Simulation summary

At the r²SCAN level, trigonal As2 O8 Sb1 Tl1 (P3̄, trigonal) shows a ΔE(VB1–VB2) of 0.75 eV. According to r²SCAN, trigonal Mg1 O6 Sn1 Te1 (P321, trigonal) has a ΔE(VB1–VB2) of 0.00 eV. At the r²SCAN level, LaWO4Br (C2/m) shows a ΔE(VB1–VB2) of 0.44 eV. At the r²SCAN+rVV10 level, monoclinic Au1 Rb1 S3 (C2/c, monoclinic) shows a ΔE(VB1–VB2) of 0.18 eV. According to r²SCAN, monoclinic Hf2 Ni1 S4 (Cm, monoclinic) has a ΔE(VB1–VB2) of 0.17 eV. According to r²SCAN+rVV10, monoclinic Br1 Cl2 Rb1 Zn1 (P2₁/m, monoclinic) has a ΔE(VB1–VB2) of 0.00 eV. At the r²SCAN level, CsTiO(AsO4) (Pna21) shows a ΔE(VB1–VB2) of 0.00 eV. According to r²SCAN, monoclinic Bi1 Dy1 Na2 S4 (P2/m, monoclinic) has a ΔE(VB1–VB2) of 0.62 eV. At the r²SCAN+rVV10 level, K2TiSb2Se6 (C2/m) shows a ΔE(VB1–VB2) of 1.28 eV. At the r²SCAN level, hexagonal O1 Sb2 Sr2 Zn2 (P6₃/mmc, hexagonal) shows a ΔE(VB1–VB2) of 0.00 eV. According to r²SCAN+rVV10, triclinic C₁₀H₂₆IKN₂O₆ (P1̄, triclinic) has a ΔE(VB1–VB2) of 0.00 eV. At the r²SCAN+rVV10 level, rhombohedral S3 Sn1 Sr1 (R3̄, rhombohedral) shows a ΔE(VB1–VB2) of 0.00 eV. At the r²SCAN+rVV10 level, Cs3Cu3P2 (R-3m) shows a ΔE(VB1–VB2) of 0.19 eV. According to r²SCAN+rVV10, tetragonal Fr3 Rb1 S2 (P4̄m2, tetragonal) has a ΔE(VB1–VB2) of 0.00 eV. According to r²SCAN, rhombohedral B6 Ba7 O18 Pd1 (R3̄, rhombohedral) has a ΔE(VB1–VB2) of 0.00 eV. According to r²SCAN+rVV10, triclinic C₁₆H₁₂N₂O₆Zn (P1̄, triclinic) has a ΔE(VB1–VB2) of 0.07 eV.